First-principles data

Crystal & Space group & System & Theory & Remark & Surface energy [J/m²] \\
\hline
WCoNi2Si5 & P3m1 & (11-20) surface, 7.5 Å film & vdW-DF-cx & doubtful: it includes the strain energy of another functional's geometry & 2.3 \\
ordered Ta$_{0.75}$Nb$_{0.25}$N & Imm2, orthorhombic & (100) surface, thickness t = 7.3 Å & DFT-r2SCAN & doubtful: it includes the strain energy of another functional's geometry & 3.4 \\
SrCa4S5 & C2/m & (110) surface, 11.4 Å film & DFT-PBEsol & - & 1.1 \\
Ru$_5$ScZr$_4$ & P4/mmm, tetragonal & (110) surface, thickness t = 9.1 Å & DFT-r2SCAN & - & 2.4 \\
CuFe$_2$Pd$_6$ & Fmmm, orthorhombic & (010) surface, thickness t = 10.9 Å & EAM (force field) & - & 1.7 \\
Au$_3$In$_3$Sn & R$\bar{3}$, rhombohedral & (10$\bar{1}$1) surface, thickness t = 13.1 Å & r²SCAN+SOC & doubtful: it includes the strain energy of another functional's geometry & 0.5 \\
AlBCu$_2$S$_4$ & I$\bar{4}$, tetragonal & (100) surface, thickness t = 10.1 Å & DFT-PBEsol & - & 1.2 \\
BaCoO$_8$Te$_2$ & C2/m, monoclinic & (100) surface, thickness t = 8.4 Å & DFT-r2SCAN & - & 0.4 \\
tetragonal BH$_4$K & - & (100) surface, thickness t = 4.6 Å & LAK & doubtful: it includes the strain energy of another functional's geometry & 0.3 \\
Cl$_6$CsHgIn & P312, trigonal & (11$\bar{2}$0) surface, thickness t = 6.8 Å & PET-OMat-S (machine-learned potential) & - & 0.0 \\
Ag$_3$In$_2$Sn$_2$ & C2/m, monoclinic & (110) surface, thickness t = 9.0 Å & OFR2 & doubtful: it includes the strain energy of another functional's geometry & 0.5 \\
Mo$_2$TaW & Imm2, orthorhombic & (010) surface, thickness t = 6.7 Å & DFT-r2SCAN & - & 3.3 \\
CsPdRbSe$_2$ & Imm2, orthorhombic & (100) surface, thickness t = 15.3 Å & HISS & doubtful: it includes the strain energy of another functional's geometry & 0.6 \\
CaPt4Ge2 & P42/mnm & (001) surface, 5.9 Å film & MACE-MPA-0 (machine-learned potential) & - & 1.3 \\
Zr4InC2S & P-6m2 & (11-20) surface, 8.4 Å film & DFT-HSE06 & doubtful: it includes the strain energy of another functional's geometry & 2.3 \\
CGe$_2$Si$_7$ & R3m, rhombohedral & (11$\bar{2}$0) surface, thickness t = 3.7 Å & vdW-DF & doubtful: it includes the strain energy of another functional's geometry & 0.8 \\
Co$_2$LaPSi & I4mm, tetragonal & (100) surface, thickness t = 3.9 Å & DFT-PBEsol & - & 1.7 \\
NO$_2$Zr$_6$ & Pnnm, orthorhombic & (001) surface, thickness t = 14.6 Å & DFT-PBEsol & - & 1.9 \\
S$_3$SeSnW & Imm2, orthorhombic & (110) surface, thickness t = 5.1 Å & MACE-MPA-0 (machine-learned potential) & - & 0.3 \\
AgAu$_2$SrZn$_2$ & P$\bar{3}$m1, trigonal & (10$\bar{1}$0) surface, thickness t = 11.6 Å & r²SCAN+SOC & doubtful: it includes the strain energy of another functional's geometry & 1.1 \\
YSc2PtGa3Ge2 & Amm2 & (010) surface, 17.8 Å film & MS-B86bl & doubtful: it includes the strain energy of another functional's geometry & 0.9 \\
AgCaSb & Pnma, orthorhombic & (010) surface, thickness t = 6.8 Å & DFT (LDA) & doubtful: it includes the strain energy of another functional's geometry & 1.0 \\
Ge$_6$HfV$_6$ & P6/mmm, hexagonal & (10$\bar{1}$1) surface, thickness t = 3.9 Å & PET-MAD-S 1.6 (machine-learned potential) & - & 1.9 \\
CdGa$_2$GeO$_6$ & C2/c, monoclinic & (001) surface, thickness t = 10.5 Å & vdW-DF2 & doubtful: it includes the strain energy of another functional's geometry & 0.8 \\
Cd4ZnSSe4 & R3m & (11-20) surface, 6.3 Å film & PET-MAD-S 1.6 (machine-learned potential) & - & 0.4 \\
MoNb & P4/nmm, tetragonal & (100) surface, thickness t = 6.8 Å & r²SCAN+SOC & - & 2.8 \\
Al$_2$Au$_6$Cu & Fmmm, orthorhombic & (001) surface, thickness t = 12.4 Å & DFT-HSE06 & doubtful: it includes the strain energy of another functional's geometry & 1.0 \\
MgSr$_5$ & R32, rhombohedral & (10$\bar{1}$0) surface, thickness t = 8.1 Å & DFT-PBEsol & - & 0.4 \\
GaN$_2$Y & P3m1, trigonal & (11$\bar{2}$0) surface, thickness t = 7.0 Å & rSCAN & doubtful: it includes the strain energy of another functional's geometry & 0.9 \\
S$_4$SnTi & P2$_1$/c, monoclinic & (001) surface, thickness t = 9.1 Å & PET-MAD-S 1.6 (machine-learned potential) & - & -0.2 \\
Pb4SnS5 & I4/m & (110) surface, 6.6 Å film & DFT-HSE06 & - & 0.2 \\
B$_2$CRh$_2$Th & I4/mmm, tetragonal & (100) surface, thickness t = 3.8 Å & DFT-r2SCAN & - & 2.1 \\